copper gallium telluride CuGa5Te8 (space group P-42m, #111)
functional: r2SCAN+rVV10
rms displacement at 298 K (Cu, c): 0.128 Å
rms displacement at 298 K (Cu, perpendicular to c): 0.137 Å
rms displacement at 298 K (Ga, c): 0.114 Å
rms displacement at 298 K (Ga, perpendicular to c): 0.112 Å
rms displacement at 298 K (Te, c): 0.106 Å
rms displacement at 298 K (Te, perpendicular to c): 0.110 Å

CuCr3(PO4)4 (space group Pm)
functional: r2SCAN+U
rms displacement at 298 K (Cu, a): 0.071 Å
rms displacement at 298 K (Cu, b): 0.071 Å
rms displacement at 298 K (Cu, c): 0.068 Å
rms displacement at 298 K (Cr, a): 0.061 Å
rms displacement at 298 K (Cr, b): 0.060 Å
rms displacement at 298 K (Cr, c): 0.061 Å

Ca(H2PO4)2·H2O (space group P-1)
functional: r2SCAN+rVV10
rms displacement at 298 K (Ca, a): 0.095 Å
rms displacement at 298 K (Ca, b): 0.097 Å
rms displacement at 298 K (Ca, c): 0.100 Å
rms displacement at 298 K (H, a): 0.176 Å
rms displacement at 298 K (H, b): 0.176 Å
rms displacement at 298 K (H, c): 0.164 Å

ZnS2O7 (space group P-1, #2)
functional: r2SCAN
rms displacement at 298 K (Zn, a): 0.093 Å
rms displacement at 298 K (Zn, b): 0.101 Å
rms displacement at 298 K (Zn, c): 0.099 Å
rms displacement at 298 K (S, a): 0.089 Å
rms displacement at 298 K (S, b): 0.094 Å
rms displacement at 298 K (S, c): 0.095 Å

calcium bismuth scandium oxide Ca2BiScO6 (space group P2_1/c, #14)
functional: r2SCAN
rms displacement at 298 K (Sc, a): 0.065 Å
rms displacement at 298 K (Sc, b): 0.063 Å
rms displacement at 298 K (Sc, c): 0.063 Å
rms displacement at 298 K (O, a): 0.085 Å
rms displacement at 298 K (O, b): 0.085 Å
rms displacement at 298 K (O, c): 0.088 Å

cesium silver thorium selenide Cs2Ag2ThSe4 (space group C2/m, #12)
functional: r2SCAN+rVV10
rms displacement at 298 K (Th, a): 0.093 Å
rms displacement at 298 K (Th, b): 0.084 Å
rms displacement at 298 K (Th, c): 0.099 Å
rms displacement at 298 K (Se, a): 0.108 Å
rms displacement at 298 K (Se, b): 0.109 Å
rms displacement at 298 K (Se, c): 0.113 Å

cesium dysprosium zinc telluride CsDyZnTe3 (space group Cmcm, #63)
functional: r2SCAN+rVV10
rms displacement at 298 K (Zn, a): 0.130 Å
rms displacement at 298 K (Zn, b): 0.147 Å
rms displacement at 298 K (Zn, c): 0.118 Å
rms displacement at 298 K (Te, a): 0.110 Å
rms displacement at 298 K (Te, b): 0.122 Å
rms displacement at 298 K (Te, c): 0.112 Å

Sr4N2S (space group Cmcm)
functional: r2SCAN
rms displacement at 298 K (S, a): 0.093 Å
rms displacement at 298 K (S, b): 0.106 Å
rms displacement at 298 K (S, c): 0.124 Å

barium aluminum oxide BaAl4O7 (space group C2/c, #15)
functional: r2SCAN
rms displacement at 298 K (O, a): 0.095 Å
rms displacement at 298 K (O, b): 0.090 Å
rms displacement at 298 K (O, c): 0.086 Å

cesium lanthanum protactinium selenide Cs2La2PaSe6 (space group C2/m, #12)
functional: r2SCAN+rVV10
rms displacement at 298 K (Cs, a): 0.172 Å
rms displacement at 298 K (Cs, b): 0.173 Å
rms displacement at 298 K (Cs, c): 0.130 Å
rms displacement at 298 K (La, a): 0.095 Å
rms displacement at 298 K (La, b): 0.096 Å
rms displacement at 298 K (La, c): 0.131 Å

KNdSiS4 (space group P2_1, #4)
functional: r2SCAN+rVV10
rms displacement at 298 K (K, a): 0.172 Å
rms displacement at 298 K (K, b): 0.171 Å
rms displacement at 298 K (K, c): 0.126 Å
rms displacement at 298 K (Nd, a): 0.098 Å
rms displacement at 298 K (Nd, b): 0.112 Å
rms displacement at 298 K (Nd, c): 0.107 Å

HgPdP2O7 (space group C2/c, #15)
functional: r2SCAN
rms displacement at 298 K (P, a): 0.093 Å
rms displacement at 298 K (P, b): 0.105 Å
rms displacement at 298 K (P, c): 0.091 Å
rms displacement at 298 K (O, a): 0.111 Å
rms displacement at 298 K (O, b): 0.150 Å
rms displacement at 298 K (O, c): 0.131 Å

Tb2O2S (space group P-3m1)
functional: r2SCAN
rms displacement at 298 K (Tb, c): 0.063 Å
rms displacement at 298 K (Tb, perpendicular to c): 0.062 Å
rms displacement at 298 K (O, c): 0.072 Å
rms displacement at 298 K (O, perpendicular to c): 0.074 Å
rms displacement at 298 K (S, c): 0.069 Å
rms displacement at 298 K (S, perpendicular to c): 0.075 Å

magnesium nickel oxide Mg2Ni3O8 (space group C2/m, #12)
functional: r2SCAN+U
rms displacement at 298 K (O, a): 0.072 Å
rms displacement at 298 K (O, b): 0.068 Å
rms displacement at 298 K (O, c): 0.072 Å

yttrium chromium sulfide YCrS3 (space group Pnma, #62)
functional: r2SCAN
rms displacement at 298 K (S, a): 0.083 Å
rms displacement at 298 K (S, b): 0.089 Å
rms displacement at 298 K (S, c): 0.086 Å

strontium lanthanum zirconium oxide SrLa2ZrO6 (space group R3, #146)
functional: r2SCAN
rms displacement at 298 K (Sr, c): 0.090 Å
rms displacement at 298 K (Sr, perpendicular to c): 0.079 Å
rms displacement at 298 K (La, c): 0.088 Å
rms displacement at 298 K (La, perpendicular to c): 0.076 Å
rms displacement at 298 K (Zr, c): 0.076 Å
rms displacement at 298 K (Zr, perpendicular to c): 0.065 Å